Simulation summary

| Formula | Space group | Case | Theory | Remark | Result | observed |
|---|---|---|---|---|---|---|
| Sr2BaTe3 | No. 15 | - | HSE12s | doubtful | mean electron effective mass 0.36 electron masses | - |
| chalcopyrite InCuS2 | - | Zr_In defect, 1 in every 8 substituted | r2SCANh | doubtful: the moment doesn't fit the electron count, so bands are partly filled on this k-mesh | calculated widest gap near the Fermi level 1.051 eV; calculated gap between filled and empty levels 0.000 eV; net spin moment of the cell 0.750 μB; largest spin moment on one atom 0.401 μB | undoped InCuS2 (chalcopyrite, I-42d): band gap = 1.53 eV (300 K) |